DFT results

MS-B86bl predicts that the hexagonal PtSrSb (112̄0) surface in P6̄m2 (4.5 Å film) (remark: doubtful: it includes the strain energy of another functional's geometry) has a surface energy of 0.69 J/m².

LC-ωPBE predicts that palladium replacing ruthenium (Pd_Ru) in rhombohedral TlRuF₆ in R3̄ (1 in 4) has a net spin moment of the cell of 8 μB and a largest spin moment on one atom of 1.942 μB.

r²SCAN gives the tetragonal AuPtMg₂Ba (100) surface in I4mm (4.4 Å film) a work function of 2.83 eV.

LDA gives the hexagonal AgLiC₂ (112̄0) surface in P6̄m2 (7.5 Å film) a calculated smallest direct gap of 1.215 eV.